First-principles data

Compound & Symmetry & Case & Functional & Remark & Result \\
\hline
m-hafnium oxide & - & C$_{O}$-La$_{Hf}$ associate, 3-fold Hf-coordinated O site, mean distance 2.08 Å, total magnetic moment 1 μB for q = +2 and 2 μB for q = +1, metastable configuration for q = +1 & HISS & it has rearranged away from the named sites; one charge is never the lowest (negative U); such barriers missed their lab check, and real ones can be far lower & classical capture barrier from the configuration-coordinate curves (electron capture at charge +2) 0.16 eV; Marcus capture barrier (electron capture at charge +2) 0.14 eV \\
4H-silicon carbide & - & substitutional vanadium on the Si site complexed with a vacancy on the Si sublattice, first defect on the hexagonal (h) and second on the cubic (k) Si site, net magnetic moment 1 μB when the charge is 0 and 2 μB when it is -1 & r2SCAN & the same atoms are lower as another defect; the spin is unsure; may be a broken-symmetry spin state; such barriers missed their lab check, and real ones can be far lower & classical capture barrier from the configuration-coordinate curves (electron capture at charge 0) 1.65 eV; Marcus capture barrier (electron capture at charge 0) 1.51 eV; classical capture barrier from the configuration-coordinate curves (hole capture at charge -1) 0.94 eV; Marcus capture barrier (hole capture at charge -1) 0.87 eV \\
bixbyite indium oxide & - & point defect Mn$_{In}$, 6-fold O-coordinated In site, mean distance 2.19 Å, total magnetic moment 3 μB for q = +1 and 4 μB for q = 0, metastable configuration for q = +1 & r2SCAN & from an extrapolated curve; such barriers missed their lab check, and real ones can be far lower & classical capture barrier from the configuration-coordinate curves (electron capture at charge +1) 0.20 eV; Marcus capture barrier (electron capture at charge +1) 0.18 eV \\
HfZrO4 & Pc & vacancy of O next to a vacancy of Zr, on the O site with 1 Hf + 2 Zr neighbours at a mean 2.11 Å, net spin 1 μB at charge -1 and 0 μB at charge -2 & HISS & one charge is never the lowest (negative U); such barriers missed their lab check, and real ones can be far lower & classical capture barrier from the configuration-coordinate curves (electron capture at charge -1) 1.47 eV; Marcus capture barrier (electron capture at charge -1) 1.43 eV \\
beta-silicon nitride & P6$_{3}$/m & V$_{N}$-H$_{i}$ associate, 3-fold Si-coordinated N site, mean distance 1.74 Å, total magnetic moment 1 μB for q = -1 and 0 μB for q = -2, metastable configuration for q = -1 & r2SCAN & one charge is never the lowest (negative U); from an extrapolated curve; such barriers missed their lab check, and real ones can be far lower & classical capture barrier from the configuration-coordinate curves (hole capture at charge -2) 1.37 eV \\
tetragonal SrTiO3 & I4/mcm & Al on Ti's site, net spin 2 μB at charge +1 and 1 μB at charge 0 & DD-r²SCAN & one charge is never the lowest (negative U); the carrier changes its orbital on the way; depends on the cell's size; may include a distortion of the host itself; from an extrapolated curve; such barriers missed their lab check, and real ones can be far lower & classical capture barrier from the configuration-coordinate curves (electron capture at charge +1) 0.88 eV; Marcus capture barrier (electron capture at charge +1) 0.91 eV; classical capture barrier from the configuration-coordinate curves (hole capture at charge 0) 0.06 eV; Marcus capture barrier (hole capture at charge 0) 0.07 eV \\
MgO & Fm-3m & N on O's site, net spin 1 μB at charge +2 and 2 μB at charge +1 & HSE06 & one charge is never the lowest (negative U); a lower electronic state was found; the carrier changes its orbital on the way; one vibration describes it poorly; from an extrapolated curve; such barriers missed their lab check, and real ones can be far lower & classical capture barrier from the configuration-coordinate curves (hole capture at charge +1) 1.09 eV \\
low quartz (silica) & - & P$_{Si}$-P$_{Si}$ associate, N↑ − N↓ equivalent to 1 μB at q = -1 and 0 μB at q = -2, higher-lying local minimum at q = -2 & r2SCAN & one charge is never the lowest (negative U); it has rearranged away from the named sites; one vibration describes it poorly; such barriers missed their lab check, and real ones can be far lower & classical capture barrier from the configuration-coordinate curves (electron capture at charge -1) 0.30 eV; Marcus capture barrier (electron capture at charge -1) 0.17 eV; Marcus capture barrier (hole capture at charge -2) 1.47 eV \\
anatase titanium dioxide & I4$_{1}$/amd & point defect Al$_{Ti}$, N↑ − N↓ equivalent to 1 μB at q = 0 and 0 μB at q = -1 & r2SCAN & the same atoms are lower as another defect; such barriers missed their lab check, and real ones can be far lower & classical capture barrier from the configuration-coordinate curves (electron capture at charge 0) 0.27 eV \\
zinc-blende gallium phosphide & - & point defect Pt$_{Ga}$, N↑ − N↓ equivalent to 1 μB at q = -2 and 0 μB at q = -3 & DD-r²SCAN & such barriers missed their lab check, and real ones can be far lower & classical capture barrier from the configuration-coordinate curves (electron capture at charge -2) 0.01 eV; Marcus capture barrier (electron capture at charge -2) 0.01 eV \\
β-gallium oxide & C2/m & V$_{Ga}$-H$_{i}$ associate, Ga site in a shell of 4 O, mean radius 1.84 Å, charge states +2 and +1 with net moments of 2 μB and 1 μB respectively & HSE06 & the same atoms are lower as another defect; the carrier changes its orbital on the way; one vibration describes it poorly; the host also self-traps holes; from an extrapolated curve; such barriers missed their lab check, and real ones can be far lower & classical capture barrier from the configuration-coordinate curves (hole capture at charge +1) 0.08 eV \\
diamond cubic Si & Fd-3m & Pt on Si's site next to interstitial O, net spin 0 μB at charge 0 and 1 μB at charge -1 & HSE06 & such barriers missed their lab check, and real ones can be far lower & classical capture barrier from the configuration-coordinate curves (electron capture at charge 0) 0.02 eV; Marcus capture barrier (electron capture at charge 0) 0.02 eV; Marcus capture barrier (hole capture at charge -1) 1.38 eV \\
monoclinic ZrO2 & P21/c & C on O's site, on the O site with 4 Zr neighbours at a mean 2.21 Å, net spin 0 μB at charge 0 and 1 μB at charge -1, in a metastable form at charge 0 & HISS & one charge is never the lowest (negative U); a lower electronic state was found; the carrier changes its orbital on the way; one vibration describes it poorly; from an extrapolated curve; such barriers missed their lab check, and real ones can be far lower & classical capture barrier from the configuration-coordinate curves (electron capture at charge 0) 0.14 eV \\
corundum (alumina) & - & point defect La$_{Al}$, N↑ − N↓ equivalent to 2 μB at q = +2 and 1 μB at q = +1 & r2SCAN & the carrier changes its orbital on the way; one charge would lose its carrier to a band; such barriers missed their lab check, and real ones can be far lower & classical capture barrier from the configuration-coordinate curves (hole capture at charge +1) 0.23 eV; Marcus capture barrier (hole capture at charge +1) 0.22 eV \\
zinc-blende gallium arsenide & - & Sn$_{Ga}$-V$_{As}$ associate, N↑ − N↓ equivalent to 0 μB at q = 0 and 1 μB at q = -1 & HISS & the same atoms are lower as another defect; such barriers missed their lab check, and real ones can be far lower & classical capture barrier from the configuration-coordinate curves (electron capture at charge 0) 0.01 eV; Marcus capture barrier (electron capture at charge 0) 0.00 eV \\
hexagonal gallium nitride & - & Be$_{Ga}$-V$_{Ga}$ associate, N↑ − N↓ equivalent to 2 μB at q = 0 and 3 μB at q = -1 & r2SCAN & the same atoms are lower as another defect; may be a broken-symmetry spin state; the spin is unsure; from an extrapolated curve; such barriers missed their lab check, and real ones can be far lower & classical capture barrier from the configuration-coordinate curves (hole capture at charge -1) 0.01 eV \\